We ran HSE06 on O vacancy in LaTa3O9 in P21/m (site 2e at 0.08 0.25 0.99) (remark: further charges may be stable; By its imaginary polar vibration the perfect crystal would distort at 0 K, and these numbers are for the undistorted form) and found that its transition level above valence band (+2/+1) is 4.65 eV, its transition level below conduction band (+2/+1) is 0.00 eV, its transition level above valence band (+1/0) is 4.65 eV and its transition level below conduction band (+1/0) is 0.00 eV.

When the (100) surface of Ca2MnGaO5 in Ima2 (ending in O over Mn and, on the other side, ending in Ca over O) is calculated with r2SCAN, the mean surface energy is 1.72 J/m² and the mean tensile surface stress averaged over directions is 1.5 N/m.